rhombohedral GeSi3 (R3m), under biaxial strain of +2% in the (0001) plane, other dimensions fixed by PET-OMat-S (machine-learned potential) => lowest Γ-point phonon frequency excluding acoustic modes (imaginary reported as negative) 99.33 cm⁻¹
Mg3Zn4O7 (Imm2) by MACE-MPA-0+D3(BJ) (machine-learned potential) => lowest Γ-point phonon frequency excluding acoustic modes (imaginary reported as negative) 58.05 cm⁻¹
hexagonal tantalum zirconium nitride Ta2ZrN3 (P-62m), at the lattice parameters of Ta2NbN3 by PET-OMAD-S (machine-learned potential) => lowest Γ-point phonon frequency excluding acoustic modes (imaginary reported as negative) 181.1 cm⁻¹
rhombohedral Al4PAs2Sb (R3m) by MACE-MPA-0 (machine-learned potential) => lowest Γ-point phonon frequency excluding acoustic modes (imaginary reported as negative) 53.49 cm⁻¹
WSeTe, two-dimensional crystal, +3% equibiaxial in-plane strain by r²SCAN => lowest Γ-point phonon frequency excluding acoustic modes (imaginary reported as negative) 138.1 cm⁻¹
orthorhombic aluminum tantalum sulfide AlTaS4 (Cmmm) by SevenNet-0 (machine-learned potential) => lowest Γ-point phonon frequency excluding acoustic modes (imaginary reported as negative) -65.00 cm⁻¹
tetragonal hafnium zirconium carbide HfZrC2 (P4/mmm), [100] axis strained by -4.5%, remaining dimensions unchanged by GGA-PBE => lowest Γ-point phonon frequency excluding acoustic modes (imaginary reported as negative) 184.8 cm⁻¹
orthorhombic GeSb2SeTe3 (Imm2) by GGA-PBE => lowest Γ-point phonon frequency excluding acoustic modes (imaginary reported as negative) -101.5 cm⁻¹
CsRbPb2Cl6 (P4/mmm) by MACE-MPA-0+D3(BJ) (machine-learned potential) => lowest Γ-point phonon frequency excluding acoustic modes (imaginary reported as negative) -26.51 cm⁻¹
trigonal Pt-Ni-Cu-Al compound PtNiCuAl3 (P3m1) by EAM (force field) => lowest Γ-point phonon frequency excluding acoustic modes (imaginary reported as negative) 52.69 cm⁻¹
Cs2SnI6 (Fm-3m) by r²SCAN => lowest Γ-point phonon frequency excluding acoustic modes (imaginary reported as negative) 11.86 cm⁻¹
AlB2-type zirconium diboride, +3.6% axial strain in the [11-20] direction by PET-OMat-S (machine-learned potential) => lowest Γ-point phonon frequency excluding acoustic modes (imaginary reported as negative) 425.7 cm⁻¹
tetragonal Zr2CN (P4/mmm), +1.5% axial strain in the [001] direction by GGA-PBE => lowest Γ-point phonon frequency excluding acoustic modes (imaginary reported as negative) 206.4 cm⁻¹
Cu3Au-type SnPd3, [111] axis strained by +1%, remaining dimensions unchanged by GGA-PBE => lowest Γ-point phonon frequency excluding acoustic modes (imaginary reported as negative) 96.97 cm⁻¹
IrOS (P3m1) by rev-vdW-DF2 => lowest Γ-point phonon frequency excluding acoustic modes (imaginary reported as negative) 291.6 cm⁻¹
rhombohedral Sn2Si3CGe4 (R3m) by PET-OMAD-S (machine-learned potential) => lowest Γ-point phonon frequency excluding acoustic modes (imaginary reported as negative) 20.32 cm⁻¹